crystal, space group, case, method, result
KNp2Te6, Immm, +1% (001) biaxial strain, PBEsol, computed band gap 0.0 eV
In2AlN3, P3m1, uniaxial [0001] strain of +0.5%, LDA, mean electron mass 0.09 m_e
CaLi4P2, R-3m, -, PET-MAD-S 1.6 (machine-learned potential), elastic constant C44 31.39 GPa; Poisson's ratio (Hill average) 0.155; longitudinal speed of sound in a polycrystal 7.315 km/s; transverse speed of sound in a polycrystal 4.676 km/s; elastic Debye temperature 599.2 K
SrAu2Ga2, P4/nmm, -, HSEsol+SOC, computed band gap 0.0 eV